Calculated properties

formula; space group; system; method; remark; result
unsupported 8-cation-layer (101) slab cleaved from ferroelectric o-ZrO2 (Pca21); -; P along c, 1 F⁻ added to the P+ surface and 1 H⁺ to the P− surface per 37 Å²; r2SCAN+rVV10; not checked against measurements; "average bond length in cation layer 7 from the positive polar surface 2.140 Å; average bond length in cation layer 8 from the positive polar surface 2.078 Å"
quartz (SiO2); No. 154; Cr(Si) defect, charge -2, spin 2, about C2 symmetry, nucleus: O with 2 Si at 1.59 to 1.64 Å, 4.34 Å from the atom with the most spin, mean of 2 alike; DD-PBE0 on HSE06 geometries; -; "isotropic ¹⁷O HFCC -0.46 MHz; axial component of the ¹⁷O hyperfine tensor, (A∥ − A_iso)/2 -0.16 MHz; ¹⁷O quadrupole coupling constant -4.88 MHz; net spin within the atom's Voronoi cell 0.002 electrons"